DFT results

| compound | space group | case | theory | remark | surface energy σ [J/m2] |
|---|---|---|---|---|---|
| rhombohedral Ag-In compound Ag4In(0001) surface | R-3m, #166 | thickness t = 11.7 Å | r²SCAN | - | 0.99 |
| orthorhombic Ag2SnSSe2(010) surface | Cmc2_1, #36 | thickness t = 10.9 Å | r²SCAN | - | 0.27 |
| tetragonal cesium rhodium oxide Cs4RhO4(100) surface | I4/m, #87 | thickness t = 4.3 Å | WC | not the ground state; doubtful: it includes the strain energy of another functional's geometry | 0.40 |
| trigonal beryllium cadmium zinc telluride BeCdZnTe3(11-20) surface | P3m1, #156 | thickness t = 6.4 Å | HSE | - | 0.24 |